a (10-1)-oriented ordered Mg0.5Hg0.5S surface (Cm) (MgHgS2-terminated, with MgHgS beneath, from the bulk band edges) was studied in r2SCAN, where its EA equals 4.77 eV.

A neutral Ba vacancy defect in Ba3Bi2MgO9 (P-3m1) (1a site (0, 0, 0), Ba-rich conditions) was studied in r2SCAN, where its unrelaxed defect formation energy equals 10.98 eV.

Within r2SCAN, the (101) surface of ZrWMo (Imma) (ending in Zr over Mo) is found to have an electron work function of 3.41 eV.

Within r²SCAN+U, a random alloy of Ni1.5Zn1.5V2O8 (Cmce) is found to have an average volume per atom of 10.9 Å³ per atom.

Within r2SCAN, a (001)-oriented paraelectric Sn2P2S6 surface (S-terminated, with Sn beneath) is found to have an E_surf of 0.13 J m⁻².

Within HSE06, the (001) surface of orthorhombic YFeO3 (Pnma) (ending in 2 O over O, from the bulk band edges) is found to have an ionization potential of 6.51 eV.

Within r2SCAN, a neutral Se vacancy defect in Cu3PSe4 (Pmn2_1) (2a site (0, 0.15, 0.62), Se-rich conditions) is found to have an unrelaxed defect formation energy of 2.21 eV and a net moment change of 0.0 μB.

a (100)-oriented Ca3La2Si4 surface (P2_1/c) (Si-terminated, with La beneath, from the bulk band edges) was studied in HSE06, where its EA equals 4.22 eV.

Within r²SCAN with HSE06 band edges, a Sc antisite on the Sr site in SrSc2(SeO3)4 (P-1) (defect formation energy minimized over growth conditions) is found to have a formation energy (EF = Eg/2) of 2.29 eV.

Within HSE06, the (110) surface of TmNiBi (F-43m) (ending in TmNiBi over TmNiBi, from the bulk band edges) (remark: 4f levels left out) is found to have an EA of 3.34 eV.

Within r²SCAN+rVV10, a (0001)-oriented RbHoSe2 surface (R-3m) (terminated by a half layer of Rb, with Se beneath) (remark: The ionisation energy lies outside the usual range, so it may be wrong) is found to have an E_surf of 0.60 J m⁻².

Within r²SCAN+rVV10, a (011)-oriented La4C2Br5 surface (Immm) (terminated by a half layer of Br, with Br and La beneath) is found to have an electron work function of 3.78 eV.